Computed values

At the r²SCAN on r²SCAN+rVV10 geometries level, a surface Rh atom (bonded to H and 9 Rh; level with the adsorbate-free surface's top heavy atom; one of 2 alike) beside reacted BuSH (split into C4H9S (on Rh) and H (on Rh)) on clean Rh(111) (coverage 1.01 per nm²) (remark: other products may be lower) shows a Bader charge of Rh (ground state) of -0.01 e and a Bader charge of Rh (with the core hole, counting its charge) of -0.13 e.
According to PBE0-D3(BJ), gaseous cyclo[CH(CH2CH3)CH2CH2CH2CH2CH2] has a shortest C-H distance of 1.090 Å, a longest C-H distance of 1.10 Å, a shortest C-C distance of 1.520 Å and a longest C-C distance of 1.53 Å.
According to HSE06, Ge on the N site (GeN) in wurtzite GaN in P6_3mc, no. 186 (charge +2, spin 3/2, about C3v symmetry, nucleus: N with 4 Ga at 1.90 to 1.97 Å, 3.25 Å from the atom with the most spin, mean of 6 alike) has a net p spin on the atom (in its PAW sphere) of 0.057 electrons.
At the r2SCAN level, Gd–Ce co-doped polar o-phase ZrO2 (Pca2_1) with Gd on 6.25% and Ce on 3.12% of cation sites, compensated by vacancies on 1.56% of O sites (stress-free, one quasi-random Zr29Gd2CeO63 cell) (remark: not checked against measurements) shows a mean optical permittivity of 5.03.
According to HSE06 + a hydrogenic model with r²SCAN's band mass, the Mg interstitial (Mg_i) in zinc-blende SiC (remark: a lower state may be missing; this method missed its lab check) has a transition level above valence band (+2/+1) of 2.06 eV, a transition level below conduction band (+2/+1) of 0.17 eV, a transition level above valence band (+1/0) of 2.19 eV and a transition level below conduction band (+1/0) of 0.04 eV.
At the scalar-relativistic r²SCAN level, an isolated neutral Cu–Pt atom pair (lowest electronic state found, positive if the Pt end is positive) shows a dipole moment (0.8 Å apart) of 2.21 D, a dipole moment (0.9 Å apart) of 2.19 D, a dipole moment (1 Å apart) of 2.00 D, a dipole moment (1.1 Å apart) of 1.68 D, a dipole moment (1.2 Å apart) of 1.28 D and a dipole moment (1.3 Å apart) of 0.77 D.
According to scalar-relativistic Hartree-Fock, an isolated neutral Kr–Re atom pair (lowest electronic state found, relative to the separate atoms) (remark: not checked against measurements; lacks spin-orbit coupling, which matters here) has an interaction energy (3 Å apart) of 0.609 eV, an interaction energy (3.25 Å apart) of 0.360 eV, an interaction energy (3.5 Å apart) of 0.211 eV and an interaction energy (3.75 Å apart) of 0.123 eV.
According to harmonic transition-state theory on RPBE//rev-vdW-DF2, the dissociation step CHCCCHC(a) → CHCC(a) + CHC(a) on the Si-terminated C49-TiSi2(021) slab (bulk cell with a < c < b) (remark: the surface itself rearranges) has a log10 of the forward rate constant in s⁻¹ (200 °C) of 2.6, a log10 of the forward rate constant in s⁻¹ (300 °C) of 4.6 and a log10 of the forward rate constant in s⁻¹ (400 °C) of 6.0.
According to ωB97M-V//ωB97X-D3(BJ), gaseous AlMe2(O2CH) (name: (formato)dimethylaluminium) has a C 2p share of the orbital emptied by vertical ionization of 78 %, a Al 3p share of the orbital emptied by vertical ionization of 9 %, a H 1s share of the orbital emptied by vertical ionization of 6 %, a C 2s share of the orbital emptied by vertical ionization of 4 % and a root-mean-square radius of the orbital emptied by vertical ionization of 1.9 Å.
According to LAK on r²SCAN geometries, a Ga atom (bonded to 4 O; 3.61 Å from the defect) at an O vacancy holding two H (charge 0; as two H on metals; the missing O was bonded to 1 In, 1 Ga and 1 Zn; nearest metals Zn at 2.1 Å, In at 2.1 Å, Zn at 2.7 Å, Ga at 3.0 Å and Ga at 3.1 Å) in amorphous InGaZnO4 (cooled at 3 K/ps) (remark: such values missed their lab check; a learned potential made the glass) has a quadrupole coupling C_Q of ⁷¹Ga of 23.4 MHz.
According to transition-state theory on r²SCAN+rVV10, a Mo adatom on Cu(110) (remark: this method missed its lab check on barriers; the adatom is metastable, as it's lower once it enters or rearranges the surface; functionals disagree on its spin) has a rate per path of hopping in the second easiest direction (25 °C) of 9.2e-10 s⁻¹, a rate per path of hopping in the second easiest direction (100 °C) of 2e-05 s⁻¹, a rate per path of hopping in the second easiest direction (250 °C) of 1.7 s⁻¹ and a rate per path of hopping in the second easiest direction (400 °C) of 960 s⁻¹.
According to r2SCAN, a Zn atom (bonded to 4 O; to 5 O without the defect; 2.92 Å from the defect) at interstitial H (charge -1; as H on metal; nearest metals Zn at 1.6 Å, Zn at 1.7 Å, Zn at 2.6 Å, Zn at 2.6 Å and Zn at 2.8 Å) in a-InZnO (In:Zn = 1:3) (remark: not checked against measurements; a learned potential made the glass; usually not the lowest form at this charge; includes a lasting rearrangement of the glass; without the cell's charged background, about 0.2 eV higher per unit of positive charge; with the core hole its sign may differ) has an initial-state Zn 1s binding-energy shift (relative to its element's mean in the defect-free film) of -0.07 eV and an initial-state Zn 1s binding-energy shift (relative to the same atom without the defect) of 0.14 eV.
According to DD-r²SCAN, the Ge–H complex (Ge_Si–H_i) in diamond cubic Si in Fd-3m, no. 227 (net spin 0 μB at charge +1 and 1 μB at charge 0) (remark: one charge is never the lowest (negative U); such values missed their lab check) has an emission width at 0 K (electron capture at charge +1) of 0.08 eV and an emission width at 0 K (hole capture at charge 0) of 0.09 eV.
According to B3LYP-D4/C-PCM, the fourth transition state in the aqueous cleavage of the Si-O bond of Si(OH)2F-OSiH3 (a cluster model of SiO2) by acid hydrolysis with H3O⁺ (6 further explicit waters, etchant at 1 mol/L, associative path; at this point: Si-O breaks) has a Si-O distance (bond to the leaving group) of 2.263 Å and a magnitude of the imaginary frequency of 141 cm-1.
At the r2SCAN level, an O atom (bonded to 3 In and 1 Zn; 2.89 Å from the defect) at interstitial H (charge -1; as H on metal; nearest metals In at 1.8 Å, In at 2.5 Å, In at 2.9 Å, Zn at 3.3 Å and Zn at 3.5 Å) in amorphous indium gallium zinc oxide with an atomic ratio of In:Ga:Zn = 4:1:1 (remark: such values missed their lab check; a learned potential made the glass; usually not the lowest form at this charge; includes a lasting rearrangement of the glass) shows a quadrupole coupling C_Q of ¹⁷O of -2.60 MHz and a field-gradient asymmetry η of 0.59.
At the harmonic transition-state theory on RPBE//rev-vdW-DF2 level, the reaction Ni(acac)* → Ni* + acac* on Al/Ni-terminated NiAl(110) (acac: acetylacetonate) shows a log10 of the forward rate constant in s⁻¹ (200 °C) of 3.3, a log10 of the forward rate constant in s⁻¹ (300 °C) of 5.0, a log10 of the forward rate constant in s⁻¹ (400 °C) of 6.2 and a log10 of the backward rate constant in s⁻¹ (300 °C, per site at unit coverages) of 8.7.